Simulation summary

| compound | symmetry | system | experiment | functional | remark | result |
|---|---|---|---|---|---|---|
| Na2SrCaMg2Si2N6 | C2 | - | - | r2SCAN | - | V/N 12.6 Å³/atom |
| SnAl2C | R-3m | - | - | HSE06 | - | density of electronic states g(E) within roughly 0.2 eV on either side of the Fermi level 0.231 states/eV per atom; average band velocity magnitude at EF 10.81 10⁵ m/s |
| LaNiCoSn2 | P4/nmm | - | - | r2SCAN+rVV10 | doubtful: it includes the strain energy of another functional's geometry | ΔHf -0.49 eV per atom |
| χ-WCo3 | - | -2.4% biaxial strain parallel to (0001) | - | PBEsol | - | total magnetic moment per atom 0.16 μ_B/atom |
| Ta4CoRh intermetallic | F-43m, cubic | - | - | TPSS | not the ground state; doubtful | density of electronic states g(E) within roughly 0.2 eV on either side of the Fermi level 0.614 states/eV per atom |
| Sr2LaTaO6 | R-3 | - | - | MACE-MPA-0 (machine-learned potential) | - | Voigt–Reuss–Hill shear modulus 51.82 GPa; Young's modulus (Voigt–Reuss–Hill average) 135.7 GPa; elastic constant C11 211.3 GPa; elastic constant C12 98.99 GPa; elastic constant C13 67.04 GPa; elastic constant C33 185.3 GPa |
| Co2Mg3 intermetallic | P-3m1, trigonal | using the Co2In3 cell parameters | - | rMS-RPBEl | - | total magnetic moment per atom 0.57 μ_B/atom |
| Ag2CuNTe4 | I-4, tetragonal | - | - | r2SCAN | - | density of electronic states g(E) within roughly 0.2 eV on either side of the Fermi level 0.312 states/eV per atom |
| sodium manganese oxide (NaMnO2) | P2/c, monoclinic | +1.5% [001] uniaxial strain | - | HSE06 | - | total magnetic moment per atom 0.00 μ_B/atom |
| yttrium scandium gallium oxide (Y2ScGaO6) | R-3, rhombohedral | using the Y2ScAlO6 cell parameters | - | r2SCAN | - | strong-absorption edge at α = 10 × 10⁴ cm⁻¹ 5.913 eV; reflectance at 589 nm 12.51 %; index of refraction n for 589 nm light 2.095; Im(ñ) at 589 nm 0.000; index of refraction n for 193 nm light 2.991; Im(ñ) at 193 nm 0.755 |
| C2As2F12N2Te4 | P2_1/c, monoclinic | at 8 GPa | - | r2SCAN+D3(BJ) | - | softest optical mode frequency at q = 0 (negative if unstable) 24.28 cm⁻¹ |
| Cd3S2Se | R3m, rhombohedral | - | - | PBEsol | - | θD^el 203.4 K |
| ScCr2AlO6 | R3 | - | - | PBEsol | - | longitudinal acoustic velocity (polycrystalline average) 8.905 km s⁻¹; transverse sound velocity vt of the polycrystalline aggregate 4.800 km s⁻¹; θD^el 746.0 K |
| Rh5Pt intermetallic | P4/mmm, tetragonal | using the Rh5Co cell parameters | - | HSE03 | - | computed E_gap 0.00 eV |
| Ca3BeN2O | P4/mmm | - | - | HISS | - | softest optical mode frequency at q = 0 (negative if unstable) 129.5 cm⁻¹ |
| Se | C222_1, orthorhombic | -2% [010] uniaxial strain | - | rev-vdW-DF2 | - | CBM effective mass 1.03 m₀ |
| Co3Pt2Cu | C2/m | -0.75% biaxial strain in the (001) plane | - | MACE-MPA-0 (machine-learned potential) | - | strain energy 1.431 meV per atom; average in-plane stress (tensile positive) -2.378 GPa |
| ordered Ge0.5Sn0.5Te | P4/mmm, tetragonal | +4.5% shear, axes [001] and [110] | - | PET-OMat-S (machine-learned potential) | - | strain energy 2.386 meV per atom; shear stress component 0.554 GPa |
| CoPt intermetallic | P-3m1, trigonal | -0.5% biaxial strain parallel to (0001) | unstrained CoPt (CuAuI type, P4/mmm): ordered moment = 1.6 μB (for Co, atomically ordered) | LAK | - | density of electronic states g(E) within roughly 0.2 eV on either side of the Fermi level 0.671 states/eV per atom; average band velocity magnitude at EF 4.905 10⁵ m/s; DOS spin polarization near EF -46.69 %; maximum spin magnetic moment on a single atom 2.146 Bohr magnetons; strain energy 0.864 meV per atom; average in-plane stress (tensile positive) -2.072 GPa |
| niobium silicide (NbSi) | Cmmm, orthorhombic | - | - | optB88-vdW | - | V/N 16.2 Å³/atom |
| CaPb4Te5 | I4/m | - | - | HSE06 | - | ΔHf -0.74 eV per atom |
| Sb2Te3 | - | ultrathin sheet | - | PBEsol+D3 | - | electron affinity 4.25 eV |
| RaMoF6 | R-3m | - | - | HSE06 | - | maximum spin magnetic moment on a single atom 1.744 Bohr magnetons |
| HfV4Mo intermetallic | Cmmm, orthorhombic | - | - | PBEsol | without LO-TO splitting | highest phonon wavenumber at q = 0 (without LO–TO splitting) 279 cm⁻¹ |